Calculated properties

CaAl2ZrO6 (space group P4/mmm); DFT-PBEsol; density ρ: 4.773 g/cc; average nearest-neighbour interatomic distance: 1.971 Å; lattice parameter along the a axis: 3.647 Å; c-axis lattice parameter: 7.358 Å; average distance from the Ca site to its 12 nearest neighbors: 2.692 Å
IrRu$_{3}$ (space group P3m1); DFT-r2SCAN; density of states within about 0.4 eV of the Fermi energy: 0.796 states/eV per atom
Cu$_{6}$Si$_{2}$O$_{7}$ (space group C2/m); DFT-HSE06; calculated band gap: 1.55 eV
Ca3Y (space group Cmmm), at 6 GPa; DFT-r2SCAN; V/N: 32.3 A^3/atom